First-principles data

formula; case; functional; remark; result
gas-phase reaction Hf(CH3O)3Cp + Si(OH)(CH3)(OSiH3)2 → Hf(OSi(CH3)(OSiH3)2)(CH3O)2Cp + CH3OH; "second reactant: a molecular model of a silanol beside a methyl; surface modeled: a low-k organosilicate"; r²SCAN-D4//ωB97X-D3(BJ); not checked against measurements; 298 K reaction enthalpy -33.5 kJ mol⁻¹
gas-phase reaction Mg(tBu)2 → MgH(tBu) + Me2C=CH2; -; ωB97M(2)//PBE0-D3(BJ); not checked against measurements; ΔH_298K for the reaction 62.0 kJ mol⁻¹